First-principles data

At the HSE06 level, Ba4Y3LuO10 (space group No. 8) ((010) biaxial strain, ε = -1%) shows a calculated smallest direct gap of 4.100 eV.